Computed values

r2SCAN's bands fitted to HSE06's (with spin-orbit coupling) run on Ca3CdO4 (space group Pmmn) finished: bandgap of the input band structure (HSE06 with SOC) = 3.17 eV